First-principles data

Within N12, ordered Sn<sub>0.25</sub>Si<sub>0.75</sub>S<sub>2</sub> (C2, no. 5) is found to have a ΔH<sub>f</sub> of -0.56 eV/atom.

L12 AgCu<sub>3</sub> was studied in OFR2, where its ΔH<sub>f</sub> equals 0.09 eV/atom.

Within RPA@r2SCAN, ScAuTe<sub>2</sub> (R-3m, no. 166) is found to have a ΔH<sub>f</sub> of -0.64 eV/atom.

Na<sub>6</sub>H<sub>2</sub>ClF<sub>3</sub> (Cm, no. 8) was studied in DFT (r2SCAN), where its ΔH<sub>f</sub> equals -1.87 eV/atom.

MgSc2HfO6 (R3) was studied in MS0, where its ΔH<sub>f</sub> equals -3.58 eV/atom.

Within DFT (r2SCAN), Au<sub>4</sub>Co<sub>3</sub>IrTe<sub>8</sub> (R-3m, no. 166) is found to have a ΔH<sub>f</sub> of -0.09 eV/atom.

Within DFT-PBEsol, MgPb<sub>3</sub>SnTe<sub>5</sub> (R3m, no. 160) (R3m ordering, 21% unlike pairs) is found to have a ΔH<sub>f</sub> of -0.44 eV/atom.

HfSn<sub>3</sub>S<sub>6</sub>Se<sub>2</sub> (P3m1, no. 156) was studied in r2SCAN+rVV10, where its ΔH<sub>f</sub> equals -0.86 eV/atom.